DFT results

Formula & Space group & System & Functional & Remark & Result \\
\hline
In₂AgLa & No. 160 & on the lattice of SrAgIn2 & r2SCAN meta-GGA & - & density of states within about 0.2 eV of the Fermi level 0.680 states/eV per atom; mean Fermi velocity 3.672 10⁵ m/s; Drude plasma energy (mean over directions) 3.398 eV; Drude plasma energy (in the basal plane) 3.707 eV; Drude plasma energy (along c) 2.677 eV; resistivity times mean free path, ρλ (mean over directions) 19.12 10⁻¹⁶ Ω m² \\
Zn₄ZrY & No. 216 & - & AM05 & - & density of states within about 0.2 eV of the Fermi level 1.158 states/eV per atom \\
La2CoSn & R3m & -0.8% biaxial strain in the (11-20) plane & r2SCAN meta-GGA & - & density of states within about 0.2 eV of the Fermi level 0.889 states/eV per atom; mean Fermi velocity 2.375 10⁵ m/s; energy relative to the unstrained cell 0.475 meV/atom; mean in-plane stress, positive in tension -0.427 GPa \\
YMgLa2 & Fm-3m & on the lattice of CaMgLa2 & r2SCAN meta-GGA & - & density of states within about 0.2 eV of the Fermi level 1.235 states/eV per atom; mean Fermi velocity 3.152 10⁵ m/s; Drude plasma energy (mean over directions) 3.259 eV; resistivity times mean free path, ρλ (mean over directions) 17.49 10⁻¹⁶ Ω m² \\
NiPtNb₂ & No. 139 & - & WC & - & density of states within about 0.2 eV of the Fermi level 0.749 states/eV per atom; mean Fermi velocity 4.962 10⁵ m/s \\
Al₂Cu₂Rh & No. 156 & - & WC & - & density of states within about 0.2 eV of the Fermi level 0.426 states/eV per atom \\
W₅Sc & No. 65 & - & MVS & - & density of states within about 0.2 eV of the Fermi level 0.653 states/eV per atom \\
Ag₂ZnSc & No. 99 & - & DFT-LDA & - & density of states within about 0.2 eV of the Fermi level 0.674 states/eV per atom; mean Fermi velocity 3.747 10⁵ m/s \\
AlIn₂N₂Sb & No. 156 & - & DFT (PBEsol) & doubtful & density of states within about 0.2 eV of the Fermi level 0.228 states/eV per atom \\
Pd₇Fe & No. 225 & - & DFT-LDA & - & density of states within about 0.2 eV of the Fermi level 1.384 states/eV per atom; spin polarisation near the Fermi level -27.66 %; largest spin moment on one atom 3.178 μB \\
IrB₃ & No. 187 & - & MS-B86bl & - & density of states within about 0.2 eV of the Fermi level 0.391 states/eV per atom; mean Fermi velocity 5.932 10⁵ m/s \\
GeSn6C & P3m1 & +2.4% biaxial strain in the (0001) plane, other dimensions held & HSE06 hybrid DFT & - & density of states within about 0.2 eV of the Fermi level 0.203 states/eV per atom; energy relative to the unstrained cell 11.17 meV/atom; mean in-plane stress, positive in tension 2.512 GPa \\
Ta₂N (ditantalum nitride) & No. 162 & - & DFT-LDA & - & density of states within about 0.2 eV of the Fermi level 0.339 states/eV per atom \\
Lu2Mn3NiSn4 & C222 & - & r2SCAN meta-GGA & - & density of states within about 0.2 eV of the Fermi level 0.552 states/eV per atom; spin polarisation near the Fermi level -51.56 %; largest spin moment on one atom 3.975 μB \\
GaMn₄C & No. 97 & - & HISS & not the ground state; doubtful & density of states within about 0.2 eV of the Fermi level 0.314 states/eV per atom \\
AlZr₂Ti & No. 139 & on the lattice of ScZr2Al & HISS+SOC & - & density of states within about 0.2 eV of the Fermi level 0.622 states/eV per atom; mean Fermi velocity 3.746 10⁵ m/s \\
Pd₂In₄MgSr & No. 71 & - & DFT-LDA & - & density of states within about 0.2 eV of the Fermi level 0.382 states/eV per atom \\
ScAg5 & P4/mmm & - & r2SCAN meta-GGA & - & density of states within about 0.2 eV of the Fermi level 0.401 states/eV per atom \\
Ti₂ZrSe₆ & No. 148 & - & optB88-vdW & - & density of states within about 0.2 eV of the Fermi level 0.226 states/eV per atom \\
ordered Co₂Hf₀.₅Ti₀.₅Si₂ & No. 65 & - & HSE06 hybrid DFT & - & density of states within about 0.2 eV of the Fermi level 0.317 states/eV per atom \\
V2Nb2CN3 & P4mm & on the lattice of Ti2Nb2CN3 & WC & - & density of states within about 0.2 eV of the Fermi level 0.757 states/eV per atom \\
CuTi₃ & No. 223 & on the lattice of Ti3Pd & DFT (PBEsol) & doubtful: the average over energy may be far from the value at the Fermi level itself, and can even change the other way & density of states within about 0.2 eV of the Fermi level 1.301 states/eV per atom \\
PdNiMg₂ & No. 225 & - & LDA (VWN) & - & density of states within about 0.2 eV of the Fermi level 0.518 states/eV per atom; mean Fermi velocity 5.845 10⁵ m/s \\
InZr2Ti & P4/mmm & - & TPSS & - & density of states within about 0.2 eV of the Fermi level 0.964 states/eV per atom; mean Fermi velocity 2.848 10⁵ m/s \\
Ga₂PdPtZr₂ & No. 187 & - & r2SCAN meta-GGA & - & density of states within about 0.2 eV of the Fermi level 0.575 states/eV per atom; Drude plasma energy (mean over directions) 5.461 eV; Drude plasma energy (in the basal plane) 3.708 eV; Drude plasma energy (along c) 7.871 eV; resistivity times mean free path, ρλ (mean over directions) 10.10 10⁻¹⁶ Ω m²; resistivity times mean free path, ρλ (in the basal plane) 22.55 10⁻¹⁶ Ω m² \\
SnAuY & No. 186 & - & r2SCAN+SOC & - & density of states within about 0.2 eV of the Fermi level 0.180 states/eV per atom \\
GaTiSr₂N & No. 123 & - & optB88-vdW & - & density of states within about 0.2 eV of the Fermi level 0.579 states/eV per atom; spin polarisation near the Fermi level 46.51 %; largest spin moment on one atom 0.809 μB \\
VWSiGe & No. 25 & on the lattice of WTiSiGe & DFT-LDA & - & density of states within about 0.2 eV of the Fermi level 0.769 states/eV per atom \\
ordered Sn₀.₅Si₀.₅Pb₃ & No. 156 & - & optB88-vdW & - & density of states within about 0.2 eV of the Fermi level 0.356 states/eV per atom \\
VKF₂Cl₂ & No. 123 & - & r2SCAN meta-GGA & - & density of states within about 0.2 eV of the Fermi level 0.355 states/eV per atom; spin polarisation near the Fermi level 100 %; largest spin moment on one atom 1.628 μB \\
Zn₂Ti₆C & No. 123 & - & DFT (PBEsol) & - & density of states within about 0.2 eV of the Fermi level 0.882 states/eV per atom; shear modulus (Hill average) 88.39 GPa; Young's modulus (Hill average) 218.2 GPa; elastic constant C11 280.7 GPa; elastic constant C12 70.15 GPa; elastic constant C13 81.70 GPa \\
Y₅SbBi₄ & No. 71 & - & DFT-LDA & - & density of states within about 0.2 eV of the Fermi level 0.154 states/eV per atom \\